Simulation summary

| Crystal | Space group | Theory | Result |
|---|---|---|---|
| trigonal Sn3Ge2Si | P3m1 | r²SCAN+rVV10 | ΔHf 0.07 eV/atom |
| tetragonal ZnAg2Ti | I4/mmm | PET-OMAD-S (machine-learned potential) | shear modulus (VRH average) 32.24 GPa; Young's modulus (Voigt–Reuss–Hill average) 88.69 GPa; c11 193.9 GPa; c12 48.14 GPa; c13 113.1 GPa; c33 130.0 GPa |
| tetragonal Mn3HfP2 | I4mm | DFT-PBEsol | total magnetic moment per atom 1.01 Bohr magnetons per atom |
| monoclinic YK2SbTe4 | P2/m | DFT-r2SCAN | calculated lowest direct band-gap energy E_dir 1.539 eV |